crystal & space group & case & method & remark & result \\
\hline
free pair of neutral boron atoms & - & lowest electronic state found, relative to the separate atoms & scalar-relativistic ωB97M-V & not checked against measurements & E$_{int}$ at R = 0.25 Å 444.4 eV; E$_{int}$ at R = 0.3 Å 297.5 eV; E$_{int}$ at R = 0.35 Å 206.3 eV; E$_{int}$ at R = 0.4 Å 148.0 eV; E$_{int}$ at R = 0.45 Å 109.6 eV; E$_{int}$ at R = 0.5 Å 83.55 eV \\
(10$\bar{1}$3) symmetric tilt boundary about the [1$\bar{2}$10] axis in hexagonal close-packed Hf & - & - & r2SCAN meta-GGA & not checked against measurements & work of separation into two free surfaces 3.75 J m-2 \\
reaction Ni(EtCp)* → Ni(cyclo[C(CHCH3)CHCHCHCH])* + H* on Si-terminated NiSi2(111) & - & - & r2SCAN+rVV10//rev-vdW-DF2 & this method puts whole depositions too far uphill; a bond is so stretched that an adsorbate may be little more than its pieces & ΔE$_r$ (each adsorbed species calculated separately) -0.20 eV \\
B19 RhMo & - & (010) top surface, current in that plane and perpendicular to [100], single crystal with fully diffuse surfaces & PBEsol + a Boltzmann size-effect model & not checked against measurements; its bulk resistivity comes from a calculation that missed its lab check; the lattice has imaginary phonons at 295 K in one or more functionals & ρ(295 K) of a square wire, w = h = 5 nm 25.4 uOhm cm; ρ(295 K) of a square wire, w = h = 10 nm 17.9 uOhm cm; ρ(295 K) of a square wire, w = h = 20 nm 14.3 uOhm cm \\
first transition state in the aqueous oxidation of the Si-Si bond of Si(GeH3)(SiH3)(OH)-SiH3 (a cluster model of SiGe) by HO2⁻ & - & 3 further explicit waters, etchant at 1 mol/L, multistep oxidation; at this point: Si-O forms & B3LYP-D4/C-PCM & - & length of the Si–Si bond to the leaving group 2.345 Å; magnitude of the imaginary wavenumber 79 cm-1; internuclear distance of the nascent Si–O bond 2.375 Å; attack angle relative to the bond to the leaving group 78 ° \\
Al & Fm$\bar{3}$m, No. 225 & decohesion at a (111) layer of antimony atoms substituting for aluminum, 3.63 Sb per nm² or 1 per 4 primitive cells of the plane, neutral cell, cut between atomic planes 2.30 Å apart & RPBE on rescaled r2SCAN geometries & the same calculation in r2SCAN missed its lab check & segregation energy per Sb atom from the bulk to the relaxed fracture surface (negative for an embrittler) -1.25 eV; relative change in relaxed work of separation with respect to the pure crystal -46.3 % \\
Cl-terminated Si(001)-(2×1) stepped surface whose SB step edges are rebonded & - & reaction H(g) + Cl* → HCl(g) (abstraction by a radical) at a surface Si atom that is rebonded to a step, 4.73 nm² cell & RPBE//r2SCAN+rVV10 & r2SCAN+rVV10 missed its lab check on barriers & activation energy from the adsorbed state 0.21 eV; ΔE‡ measured from the infinitely separated reactants 0.26 eV; ΔE‡_rev (adsorbed products) 0.87 eV; maximum uphill energy along the full pathway through desorption, from any state to any later one 0.26 eV \\
AlN in the wurtzite structure & - & (0001) film at +1% biaxial strain, uniform polarization reversal through the layered hexagonal structure & r2SCAN+rVV10 & not checked against measurements & barrier height for polarization switching 356.3 meV per formula unit \\
baddeleyite (ZrO$_2$) & - & titanium substituting for zirconium, charge -2, spin 1, about C1 symmetry, nucleus: O with 3 Zr at 2.11 to 2.20 Å and 1 Ti at 2.26 Å, 2.26 Å from the atom with the most spin & r2SCAN on HSE06 geometries & in a test radical the isotropic part was over 25% off the all-electron value & ¹⁷O isotropic hyperfine coupling constant 0.06 MHz; axial component of the ¹⁷O hyperfine tensor, (A∥ − A$_{iso}$)/2 -1.03 MHz \\
Re-doped 2H-MoS$_2$ (P63/mmc, 12.5% of Mo sites substituted, 2.3×10²¹ cm⁻³) & - & bulk layered crystal, periodic array of neutral dopants, at the undoped r2SCAN+rVV10 lattice, no spin-orbit coupling & LAK on r2SCAN+rVV10 geometries & not checked against measurements & doped-to-undoped band velocity ratio at the Fermi surface, corrected for supercell band folding 1.04; spectral weight of the unfolded band at the Fermi surface 89 %; Re-projected weight of the band at E$_F$ 14 %; projection of the pristine host band onto the atom the dopant replaces, at the Fermi surface 9.0 % \\
TiS & P-6m2 & - & r2SCAN + Boltzmann transport with electron-phonon scattering & this method missed its lab check on Hall coefficients for a constant mean free path & ordinary R$_H$ at 295 K (H ∥ a, low-field limit, negative if electron-like) 85.0 ×10⁻¹⁰ m³/C; 295 K low-field ordinary Hall coefficient (B along c, electrons negative, holes positive) 58.5 ×10⁻¹⁰ m³/C; direction-averaged initial slope dρ_H/dB of the ordinary Hall resistivity at 295 K (negative if electron-like) 76.2 ×10⁻¹⁰ m³/C; μ$_{Hall}$ (295 K, e-ph scattering only, from direction-averaged quantities) 250 cm²/(V s) \\
amorphous gallium-zinc oxide (1:5 Ga:Zn) & - & O atom (bonded to 2 Ga and 1 Zn; 2.87 Å from the defect) at interstitial H (charge -1; as H on metal; nearest metals Zn at 1.6 Å, Zn at 1.8 Å, Zn at 1.9 Å, Zn at 3.3 Å and Zn at 3.4 Å) & LAK on r2SCAN geometries & such values missed their lab check; a learned potential made the glass; usually not the lowest form at this charge; the sign means little, as η is near 1 & electric quadrupole coupling constant C_Q of the O-17 nucleus -4.31 MHz \\
hydroxylated α-Al$_2$O$_3$ (0001) facet with bridge-bonded OH at a surface concentration of 15.3/nm² & - & surface Al atom (bonded to 5 O; 1.4 Å below the adsorbate-free surface's top heavy atom) beside intact adsorbed MoF6, coverage 0.73 per nm² & PBEsol ΔSCF on r2SCAN+rVV10 geometries & its lab check passed, but had no case like this; its calibration, in a metal, may not carry over; a bond of the surface opens & Al 2p3/2 core-level binding energy (CLBE, from the surface's pre-adsorption vacuum level, aligned to one measured peak) 77.75 eV \\
the 180° domain wall on (31-40) in wurtzite AgI & - & an IDB* with a kink every 3½ cells, whose step moves those kinks & HSE06 on r2SCAN+rVV10 geometries & not checked against measurements; small changes of the gap are unreliable & calculated electronic band gap (of a single domain, on the supercell's k-mesh) 2.53 eV; calculated electronic band gap (with the walls, on the supercell's k-mesh) 2.47 eV; valence band edge relative to the single-domain value -0.02 eV; E$_c$ − E$_c$(single domain) -0.08 eV \\
dissociation of adsorbed SiClOCH(CH$_3$)$_2$ into adsorbed SiOCH(CH$_3$)$_2$ and adsorbed Cl on the Si-terminated (021) surface of C49-TiSi$_2$ (indexed with a < c < b) & - & - & r2SCAN+rVV10//rev-vdW-DF2 & the same calculation in rev-vdW-DF2 missed its lab check; the surface itself rearranges; the barrier may be too low, as DFT didn't follow the whole path & activation energy (E$_a$) relative to the adsorbed reactant state 0.34 eV \\
Nb & Im$\bar{3}$m, No. 229 & one carbon atom captured by a single vacancy, C next to 6 Nb, including the vacancy's formation, C taken from diamond & RPBE on rescaled r2SCAN geometries & not checked against measurements & solution energy without ZPE correction 1.38 eV \\
AlNi & Pm$\bar{3}$m, No. 221 & germanium substituting for aluminum & RPBE on r2SCAN geometries & not checked against measurements & Ge impurity formation energy, referenced to bulk Ge and bulk Al 1.07 eV \\
loss of one H atom from adsorbed SiH$_2$Cl$_2$ to the surface, forming SiHCl$_2$* and H*, on Si-terminated WSi$_2$(112) in the tetragonal phase & - & - & RPBE//rev-vdW-DF2 & - & E$_{TS}$ − E(gas-phase reactant) 0.49 eV \\
an isolated pair of neutral Li and S atoms & - & lowest electronic state found, spin-unrestricted & scalar-relativistic r2SCAN & - & number of spin-up minus spin-down electrons with the atoms 0.25 Å apart 1; number of spin-up minus spin-down electrons with the atoms 0.3 Å apart 1; number of spin-up minus spin-down electrons with the atoms 0.35 Å apart 1; number of spin-up minus spin-down electrons with the atoms 0.4 Å apart 1; number of spin-up minus spin-down electrons with the atoms 0.45 Å apart 1; number of spin-up minus spin-down electrons with the atoms 0.5 Å apart 1 \\
substitutional S on the Se site of freestanding single-layer Janus WSSe (2H phase) & - & - & HSE06 hybrid DFT & such sites, shapes and spins missed their lab check & net spin polarization N_↑ − N_↓ in the 0 charge state 0.0 μ_B \\
a-SiO$_2$ (4.1 OH/nm²) & - & reaction O-H* + HfCpCl3 → O-HfCl3* + CpH (HfCpCl3 = trichloro(cyclopentadienyl)hafnium) at a full inhibitor layer of (dimethylamino)trimethylsilane (bound by SiMe3(NMe2) + H* → SiC3H9* + C2H7N; 2.8 per nm²), 1.45 nm² cell, gas at 10 Pa & transition-state theory on rev-vdW-DF2//r2SCAN+rVV10 & not checked against measurements; a higher saddle may lie on the way; one patch of a glass that a learned potential made; the slab has a lower form; with estimated vibrations & common logarithm of the forward reaction rate coefficient (per second, from the adsorbed state) at 250 °C -16.0 \\
transition state of the gas-phase reaction Al(CH3CH(CH3)O)(CH3)2 + Si(OH)(NH2)3 → Al(CH3CH(CH3)O)(OSi(NH2)3)(CH3) + CH4 & - & singlet path; second reactant: a molecular model of a silanol on nitride; surface modeled: silicon nitride & ωB97X-D3(BJ) & - & magnitude of the imaginary wavenumber 1318 cm-1; Al–H distance for the extra bond between the two reactants 1.78 Å; Mayer bond order of the extra aluminum–hydrogen bond connecting the two reactant fragments 0.17; Hirshfeld partial charge summed over the first reactant's atoms 0.00 e \\
bare Cu(111) slab & - & one impact of a neutral 25 eV Cl atom, incident along the normal, on a line that passes 0.71 Å from Cu at the top and 1.90 Å from Cu at the top, slab at 0 K, at the moment of the greatest force on the projectile & PBEsol on r2SCAN geometries & not checked against measurements; one trajectory, not a mean & potential energy relative to the slab at rest and the projectile at infinity 10.21 eV \\
interstitial O in amorphous In-Ga-Zn-O with an In:Ga:Zn atomic ratio of 1:1:4 & - & at a site where it rests at charge 0 as a peroxide ion, with O bonded to Zn at 2.09 Å, Zn at 2.48 Å, In at 2.58 Å, and O bonded to Zn at 2.07 Å, In at 2.20 Å, In at 2.23 Å & HSE06 hybrid DFT & a learned potential made the glass; not checked against measurements, and a related check on crystals missed; the RPA puts such levels lower in energy; one site in one model & (0/2-) level's depth below the conduction band minimum 0.97 eV \\
neutral K atom interacting with a neutral Pd atom in vacuum & - & lowest electronic state found, relative to the separate atoms & scalar-relativistic PBE0 & not checked against measurements & E$_{int}$ at R = 0.6 Å 897.5 eV; E$_{int}$ at R = 0.7 Å 530.6 eV; E$_{int}$ at R = 0.8 Å 310.2 eV; E$_{int}$ at R = 0.9 Å 186.5 eV; E$_{int}$ at R = 1 Å 115.8 eV; E$_{int}$ at R = 1.1 Å 73.62 eV \\
RuCp2 adsorbed on fluorinated monoclinic HfO2(001), with 7.6 bridging F per nm² & - & coverage 0.95 per nm², intact & r2SCAN+rVV10 & one of several forms of this termination; the surface is metastable, as it has a lower form & q$_{ads}$ (Bader, net) 0.08 e; adsorption-induced vacuum level shift -0.74 eV \\
amorphous indium-gallium oxide (2:1 In:Ga) & - & O atom (bonded to 4 In at 2.10 to 2.43 Å), defect-free, quenched sample 1 & r2SCAN with semicore states & such values missed their lab check; a learned potential made the glass & electric quadrupole coupling constant C_Q of the O-17 nucleus 2.54 MHz \\
gas-phase ion-pair formation e⁻ + HfCl3(OtBu) → HfCl3⁻ + OtBu⁺ (rearranged) + e⁻ & - & - & r2SCAN-D4//ωB97X-D3(BJ) & not checked against measurements & thermodynamic threshold energy at 0 K 10.19 eV \\
interfacial Bi in the Cu(111)/N-TaN(0001) coincidence interface (N-terminated TaN, WC structure type) & - & one solute atom per 0.66 nm², matched at 4:3 surface cells, rotated by 30°, TaN strained by -0.6% and -0.6% & DFT (PBEsol) & the same calculation in r2SCAN missed its lab check; an idealized interface, with no sites tried inside the TaN; the fracture surfaces are metastable & solute-induced change in the work of separation per solute atom in the Rice-Wang model, solute on the TaN side after fracture (negative = embrittling) -2.85 eV \\
S-doped β-Ga$_2$O$_3$ (C2/m, 2.78% of O sites substituted, 1.6×10²¹ cm⁻³) & - & periodic array of neutral dopants, site beside 3 Ga (1 of them tetrahedral), at the undoped r2SCAN lattice, no spin-orbit coupling & TASK on r2SCAN geometries & not checked against measurements & zone-folding-corrected conduction-band group velocity relative to the undoped band's, at the Fermi level that one electron per dopant would give 1; spectral weight retained by the unfolded CB at the energy that one electron per dopant would fill it to 96 %; site-projected CB weight on S (at the filling level for 1 electron/dopant) 1.6 %; host CB weight on the substitution site before doping (at E$_F$ for one electron per dopant) 1.4 % \\
Mo/Mo(110), single adatom at a close-packed step with alternating Mo and Al edge atoms & - & - & r2SCAN+rVV10 & the adatom is metastable, as it's lower once it enters or rearranges the surface; the slab's magnetism may be an artefact; the added element's arrangement is assumed & distance to the nearest Mo atom at the step's foot 2.36 Å; Bader net atomic charge at the bottom of the step -0.19 e; magnitude of the Hirshfeld spin moment at the step's foot 0.01 μ_B \\
surface decomposition of SiBrN(CH$_3$)$_2$* to SiN(CH$_3$)$_2$* + Br* on the Si termination of Mo$_3$Si(110) & - & - & RPBE//rev-vdW-DF2 & not checked against measurements & ΔE$_r$ (each adsorbed species calculated separately) 0.24 eV \\